Q: What does PET-OMat-S (machine-learned potential) give for YGaAlN$_3$ (Imm2, #44)?
A: The atomic volume is 11.2 A^3/atom.

Q: What does DFT (PBE) give for an ordered Mg$_{0.6}$Zn$_{0.4}$O(100) slab (C2/m, #12) (d$_{slab}$ = 4.4 Å)?
A: The surface formation energy is 2.27 J m⁻².

Task: estimate the PW91 result for a RbAuS(100) slab (Cmcm, #63) (d$_{slab}$ = 16.5 Å).
Answer: ionization potential (IP) 4.21 eV

Q: What does DFT (PBE) give for NaScF4 (R-3m)?
A: The ε$_s$ is 16.5.

Task: estimate the r²SCAN+D3(BJ) result for In5Ga3Al2Sb10 (Pm) (remark: doubtful: the gap is so narrow that the bands may be inverted).
Answer: directionally averaged hole effective mass (harmonic mean) 0.056 m0

Task: estimate the PET-OMAD-S (machine-learned potential) result for a neutral As vacancy (VAs) in In$_3$As$_2$Sb (I$\bar{4}$m2, #119) (30-atom simulation cell, with respect to the elemental phases).
Answer: formation energy E$_f$ 2.29 eV

Task: estimate the r2SCAN meta-GGA result for a neutral In vacancy in Zr2InC MAX phase (P63/mmc) (32-atom cell, from the pure elements) (remark: doubtful: it includes the strain energy of another functional's geometry).
Answer: formation energy E$_f$ 2.70 eV

Task: estimate the PET-OMat-S+D3(BJ) (machine-learned potential) result for Na incorporated on the K sublattice (NaK) in perovskite KMgF$_3$ (Pm$\bar{3}$m, #221) (1-in-7 replacement).
Answer: energy of substitution 0.60 eV